DFT results

| Formula | Space group | Method | Remark | Result |
|---|---|---|---|---|
| Mg2As | #139 | DFT (r2SCAN) | - | bulk modulus K 61 GPa |
| C8H8Cl2CoN4 | I4122 | hybrid DFT (HSE06) | - | calculated lowest direct bandgap 3.68 eV |
| Ca2AsPO7 | #8 | DFT (r2SCAN) | - | pressure coefficient of the band gap dE_g/dP 59.0 meV/GPa; calculated derivative of the band gap with respect to ln V -4.94 eV; calculated dE_g^dir/d ln V -4.95 eV; hydrostatic bulk modulus 83.7 GPa |
| CaGa4Se7 | Pmn21 | hybrid DFT (HSE06) | - | calculated lowest direct bandgap 2.89 eV; calculated band-gap energy (incl. SOC) 2.80 eV |
| AgAu6Al | P4/mmm | DFT (r2SCAN) | - | ε1 at 633 nm -10; imaginary dielectric function ε2(633 nm) 6.9 |
| LaPoI | #59 | r2SCAN+rVV10 | - | EFG Vzz (I) -9.97 ×10²¹ V/m²; electric field gradient asymmetry η at the iodine nucleus 0.24; absolute value of the nuclear quadrupole coupling constant of iodine 166 MHz; maximum iodine nuclear quadrupole resonance (NQR) frequency 49.2 MHz |
| Cs2Ag2PaTe4 | #12 | hybrid DFT (HSE06) | - | calculated lowest direct bandgap 1.34 eV |
| Cs2TlSc3F12 | R-3m | r2SCAN shifted to the HSE06 gap | - | index of refraction at 589 nm for light polarized perpendicular to the c-axis 1.52; real part of the refractive index for E ∥ c at 589 nm 1.57 |
| La8PtAg2 | #12 | DFT (r2SCAN) | - | La 5d PDOS at EF (states/eV/La atom) 0.82; La 4f PDOS at EF (states/eV/La atom) 0.099; Pt 5d PDOS at EF (states/eV/Pt atom) 0.17; Ag 4d PDOS at EF (states/eV/Ag atom) 0.040 |
| CaRu2Ga2B | #123 | DFT (r2SCAN) | - | bare conduction-electron plasma energy Ep 4.10 eV; lowest of the three principal unscreened plasma energies 3.89 eV; position of the lowest plasmon resonance 15.02 eV; opaque-surface solar absorptance α_sol 52 %; luminous transmittance of a 10 nm thick film 34 %; energy width ΔE of the hyperbolic window 0.00 eV |
| Mo2Cr3Fe | #166 | DFT (r2SCAN) | metallic, and in good metals electrons carry most of the heat | K/G 2.95; speed of longitudinal sound waves 6.42 km/s; shear sound velocity 3.11 km/s; mean sound speed 3.49 km/s; TD 443 K; κL,min 1.3 W/m-K |
| Ca6Sb3P | P21/c | r2SCAN+rVV10 shifted to the HSE06 gap | - | calculated E_onset − Eg 0.37 eV; direct absorption onset at α = 10 μm⁻¹ 2.11 eV; α_direct at λ = 589 nm 9.2 per μm; ideal PCE at 0.5 μm absorber thickness (direct transitions only) 20.5 % |